SevenNet-l3i5 (machine-learned potential) gives AgO4ScSn (I-4) an elastic tensor component C44 of 17.02 GPa, a polycrystalline Poisson's ratio ν (Hill average) of 0.387, an isotropic aggregate VP of 3.735 km s⁻¹, an isotropic aggregate VS of 1.602 km s⁻¹ and a θD from elastic constants of 203.2 K. r²SCAN predicts that La3OSn (Pm-3m) ((001) plane strained biaxially by -1.6%) (remark: without LO-TO splitting) has a highest-frequency Γ mode without LO–TO splitting of 367 cm⁻¹. HSE06+D3 predicts that Au2N2C2SO (Pm) (remark: doubtful: two programs disagree under rVV10) has a c-axis length of 6.597 Å. rVV10 gives STeV (P3m1) a density of states within about 0.2 eV of the Fermi energy of 0.827 states/eV per atom, a spin polarisation near the Fermi level of 79.62 %, a shear modulus (VRH average) of 12.26 GPa, a VRH-averaged elastic modulus E of 32.67 GPa, an elastic tensor component C11 of 70.31 GPa and an elastic tensor component C12 of 35.89 GPa.